DFT results

Compound  Space group  System  Method  Remark  Smallest-magnitude principal value of the ¹¹⁹Sn hyperfine tensor [MHz]  Principal ¹¹⁹Sn hyperfine coupling constant of intermediate magnitude [MHz]  Principal ¹¹⁹Sn hyperfine coupling constant of largest magnitude [MHz]
rutile SnO2  P42/mnm  F on O's site next to a vacancy of Sn, charge -2, spin 1/2, about C1 symmetry, nucleus: Sn with 6 O at 2.02 to 2.08 Å, 2.07 Å from the atom with the most spin  HSE  the isotropic part lacks core polarization  231  239  251